Simulation summary

Formula; Symmetry; System; Theory; Remark; Mean electronic relative permittivity; Long-wavelength refractive index (mean over directions); expt.
zinc-blende CdS; F4̄3m; at 2 GPa; DFT (PBE); doubtful; 6.201; 2.490; "CdS (hawleyite, F-43m) at ambient pressure: refractive index 2.5 (at 589 nm); CdS (zincblende, F-43m) at ambient pressure: electronic permittivity 5.27"